Computed values

## hexagonal Ti$_5$Ta in P$\bar{6}$2m, (10$\bar{1}$0)-oriented surface, 8.7 Å slab
PET-OMat-S (machine-learned potential) results
surface energy: 1.76 J/m^2

## tetragonal Mn$_2$AlSi in P4/mmm, (110)-oriented surface, 8.1 Å slab
PET-OMat-S (machine-learned potential) results
surface energy: 1.56 J/m^2

## hexagonal Zr$_3$O in P6$_3$22, (11$\bar{2}$0)-oriented surface, 14.0 Å slab
DFT (r2SCAN) results
surface energy: 2.30 J/m^2

## Au5Zn2Al2 in C2/m, (001) surface, 15.5 Å film
PET-OMAD-S (machine-learned potential) results
remark: doubtful: the cells may differ in a second way, such as a distortion that only some of them made, so their differences needn't come from the stated change
surface energy: 0.80 J/m^2

## tetragonal Hf$_3$TaRh$_2$ in P4/mmm, (110)-oriented surface, 6.9 Å slab
DFT-PBEsol results
surface energy: 2.14 J/m^2

## orthorhombic TaNbMoP$_3$ in Amm2, (010)-oriented surface, 6.5 Å slab
DFT-PBEsol results
remark: doubtful: the cells may differ in a second way, such as a distortion that only some of them made, so their differences needn't come from the stated change
surface energy: 2.51 J/m^2

## Sb3Te2Se2 in C2/m, (010) surface, 10.7 Å film
r2SCAN+D3(BJ)-ATM results
remark: doubtful: it includes the strain energy of another functional's geometry
surface energy: 0.38 J/m^2

## orthorhombic RhAsS in Pmn2$_1$, (010)-oriented surface, 9.4 Å slab
HISS results
remark: doubtful: it includes the strain energy of another functional's geometry
surface energy: 2.17 J/m^2

## tetragonal CaMg$_2$Cu$_2$ in I4/mmm, (100)-oriented surface, 8.3 Å slab
hybrid DFT (HSE06) results
remark: doubtful: it includes the strain energy of another functional's geometry
surface energy: 0.82 J/m^2

## NiAs-type CoS, (10$\bar{1}$0)-oriented surface, 5.7 Å slab
PET-OMAD-S (machine-learned potential) results
surface energy: 0.44 J/m^2

## cubic NbIrCuAl in F$\bar{4}$3m, (110)-oriented surface, 4.3 Å slab
DFT-PBEsol results
surface energy: 2.13 J/m^2

## tetragonal LaPdBi$_2$ in P4/nmm, (100)-oriented surface, 9.3 Å slab
hybrid DFT (HSE06) results
remark: doubtful: it includes the strain energy of another functional's geometry
surface energy: 0.73 J/m^2

## tetragonal PdZn$_3$ in I4/mmm, (100)-oriented surface, 3.7 Å slab
DFT (LDA) results
remark: doubtful: it includes the strain energy of another functional's geometry
surface energy: 1.58 J/m^2

## orthorhombic Bi$_2$SSe$_2$ in Pnma, (010)-oriented surface, 8.1 Å slab
PET-MAD-S 1.6 (machine-learned potential) results
surface energy: 0.29 J/m^2

## tetragonal ScRu$_4$Sn$_6$ in I$\bar{4}$2m, (100)-oriented surface, 10.2 Å slab
DFT (r2SCAN) results
surface energy: 1.64 J/m^2

## LaBi2Sb2 in Cmcm, (001) surface, 9.5 Å film
DFT (LDA) results
surface energy: 0.52 J/m^2

## KZnP in P-6m2, (11-20) surface, 8.1 Å film
PET-OMat-S (machine-learned potential) results
surface energy: 0.46 J/m^2

## monoclinic Li$_2$CaI$_4$ in C2/m, (110)-oriented surface, 8.6 Å slab
LAK results
remark: doubtful: it includes the strain energy of another functional's geometry
surface energy: 0.23 J/m^2

## hexagonal Ru$_3$Co in P6$_3$/mmc, (0001)-oriented surface, 4.2 Å slab
PBEsol+SOC results
surface energy: 2.81 J/m^2

## RuCo2Ni in P-6m2, (11-20) surface, 5.1 Å film
DFT-PBEsol results
surface energy: 2.99 J/m^2

## tetragonal Ca$_5$Pd$_4$Ag in P4/mmm, (101)-oriented surface, 6.9 Å slab
r2SCAN+SOC results
remark: doubtful: it includes the strain energy of another functional's geometry
surface energy: 1.11 J/m^2

## tetragonal RuAl$_2$ in I4/mmm, (101)-oriented surface, 8.8 Å slab
DFT (LDA) results
remark: doubtful: it includes the strain energy of another functional's geometry
surface energy: 2.53 J/m^2

## tetragonal Cs$_2$HgF$_4$ in I4/mmm, (001)-oriented surface, 7.1 Å slab
DFT-PBEsol results
surface energy: 0.14 J/m^2

## V5Al in Cmmm, (100) surface, 4.3 Å film
hybrid DFT (HSE06) results
remark: doubtful: it includes the strain energy of another functional's geometry
surface energy: 2.54 J/m^2